C4HCl2NO2 (No. 14) by r2SCAN+rVV10 → N 2p PDOS per atom integrated over occupied states 3.9, barycentre of the filled part of the N 2p band referenced to the valence band edge Ev -5.77 eV, Cl 3p PDOS per atom integrated over occupied states 5.0, barycentre of the filled part of the Cl 3p band referenced to the valence band edge Ev -3.08 eV
CdCo2F6 (No. 162) by r2SCAN+U → Cd 4d PDOS per atom integrated over occupied states 10, barycentre of the filled part of the Cd 4d band referenced to the valence band edge Ev -6.49 eV, Co 3d PDOS per atom integrated over occupied states 7.1, barycentre of the filled part of the Co 3d band referenced to the valence band edge Ev -2.14 eV, F 2p PDOS per atom integrated over occupied states 5.8, barycentre of the filled part of the F 2p band referenced to the valence band edge Ev -3.97 eV
Pt2Y3Zn9 (No. 71) by r²SCAN → Y 4d PDOS per atom integrated over occupied states 2.7, occupied Y 4d band center relative to the Fermi level -2.33 eV, Pt 5d PDOS per atom integrated over occupied states 9.2, occupied Pt 5d band center relative to the Fermi level -3.41 eV, Zn 3d PDOS per atom integrated over occupied states 10, occupied Zn 3d band center relative to the Fermi level -7.49 eV
In6TiZr5 (No. 71) by r²SCAN → In 5p PDOS per atom integrated over occupied states 2.3, occupied In 5p band center relative to the Fermi level -2.84 eV
AgIn2La3 (No. 123) by r²SCAN → La 5d PDOS per atom integrated over occupied states 2.2, occupied La 5d band center relative to the Fermi level -1.66 eV, La 4f PDOS per atom integrated over occupied states 0.1, occupied La 4f band center relative to the Fermi level -1.10 eV, Ag 4d PDOS per atom integrated over occupied states 9.7, occupied Ag 4d band center relative to the Fermi level -4.99 eV
Ba2LaO6Te (No. 87) by r²SCAN → Te 5s PDOS per atom integrated over occupied states 1.2, occupied Te 5s band center relative to the Fermi level -9.98 eV, Te 5p PDOS per atom integrated over occupied states 1.5, occupied Te 5p band center relative to the Fermi level -7.15 eV, O 2p PDOS per atom integrated over occupied states 5.0, occupied O 2p band center relative to the Fermi level -4.48 eV
GaN2V4Zn (No. 187) by r²SCAN → V 3d PDOS per atom integrated over occupied states 3.8, occupied V 3d band center relative to the Fermi level -2.56 eV, Zn 3d PDOS per atom integrated over occupied states 9.9, occupied Zn 3d band center relative to the Fermi level -7.20 eV, Ga 4s PDOS per atom integrated over occupied states 1.1, occupied Ga 4s band center relative to the Fermi level -6.93 eV
CuOSY (No. 129) by r²SCAN → S 3p PDOS per atom integrated over occupied states 4.9, barycentre of the filled part of the S 3p band referenced to the valence band edge Ev -3.91 eV